Simulation summary

PBEsol + Landauer transport run on Ti at the Σ = 9 (114)[11̄0] symmetric tilt grain boundary in bcc W, substituting for W, 4.69 solute atoms per nm² (remark: the same calculation in r2SCAN missed its lab check on pure metals' clean boundaries; may not be converged) finished: ΔRA relative to the clean boundary = 0.010 fΩ m², resistance-area product = 1.23 fΩ m², 1 − T̄ (T̄ = mean electron transmission probability) = 54.0 %, Landauer conductance per unit area = 0.4381 ×10¹⁵ S/m²